monoclinic HfO₂ [#14], S_O, charge state +4, at the O site coordinated by 3 Hf at 2.04–2.14 Å
functional: DFT-r2SCAN
remark: metastable, as the same atoms form a lower defect
net atomic charge from Bader analysis for one O atom 2.1 Å from the center of the defect: -1.24 e
net atomic charge from Bader analysis for one Hf atom 2.2 Å from the center of the defect: 2.54 e
net atomic charge from Bader analysis for one O atom 2.3 Å from the center of the defect: -1.24 e
net atomic charge from Bader analysis for one O atom 2.5 Å from the center of the defect: -1.36 e
net atomic charge from Bader analysis for one O atom 2.6 Å from the center of the defect: -1.26 e
net atomic charge from Bader analysis for one Hf atom 2.6 Å from the center of the defect: 2.63 e